{"compound": "zinc-blende GaP", "system": "native gallium interstitial, charge 0, spin 1/2, about Cs symmetry, nucleus: P with 4 Ga at 2.36 to 2.38 Å, 3.45 Å from the atom with the most spin, mean of 2 alike", "method": "hybrid DFT (HSE06)", "remark": "this charge is never the stable one; the state is in doubt; the isotropic part lacks core polarization", "³¹P A-tensor principal component of least magnitude [MHz]": 54.7, "middle principal phosphorus-31 HFC value by magnitude [MHz]": 55.4, "³¹P principal hyperfine coupling constant (largest in magnitude) [MHz]": 63.8}
{"compound": "4H-CSi", "system": "complex formed by silicon-site phosphorus and carbon-site fluorine, 4H polytype, charge +1, spin 1/2, on the hexagonal site of Si and the quasi-cubic site of C, about C1 symmetry, nucleus: P with 3 C at 1.84 to 1.87 Å, part of the defect, 3.23 Å from the atom with the most spin", "method": "hybrid DFT (HSE06)", "remark": "the isotropic part lacks core polarization", "³¹P A-tensor principal component of least magnitude [MHz]": 544, "middle principal phosphorus-31 HFC value by magnitude [MHz]": 560, "³¹P principal hyperfine coupling constant (largest in magnitude) [MHz]": 646}